DFT results

Within r2SCAN, LaSc2O4 (space group #63) is found to have a minimum plasma frequency over all directions of 1.58 eV, a largest principal plasma frequency of 4.29 eV, a plasma energy along the a direction of 4.29 eV, an ωp,b of 1.58 eV, an unscreened plasma frequency along c of 1.97 eV and an RMS Fermi velocity vF,rms of 4.62 10⁵ m/s.
CsTa9W4GaBi4 (space group #47) was studied in r2SCAN, where its minimum plasma frequency over all directions equals 0.15 eV, its largest principal plasma frequency equals 2.24 eV, its plasma energy along the a direction equals 2.21 eV, its ωp,b equals 2.24 eV, its unscreened plasma frequency along c equals 0.15 eV and its RMS Fermi velocity vF,rms equals 3.29 10⁵ m/s.